Computed values

## reduced-density amorphous InGaZnO4 (ρ = 5.24 g cm⁻³), O atom (of a hydroxyl; neighbours Zn at 2.01 Å (which has 4 O), Zn at 2.06 Å (5 O), In at 2.45 Å (6 O); H at 0.975 Å; 0.98 Å from the defect) at interstitial H (charge -1; as a hydroxyl; nearest metals Ga at 2.4 Å, Zn at 2.5 Å, Zn at 2.5 Å, In at 2.6 Å and In at 3.1 Å)
r²SCAN results
remark: not checked against measurements; a learned potential made the glass; metals trap two of the electrons, and in HSE06 such forms are almost never as stable as charge +1; includes a lasting rearrangement of the glass; without the cell's charged background, about 0.2 eV higher per unit of positive charge; with the core hole its sign may differ
O 1s binding energy shift in the initial-state approximation, relative to the O mean in the pristine film: 0.12 eV
initial-state chemical shift of the O 1s XPS binding energy from the same atom's defect-free value: 0.73 eV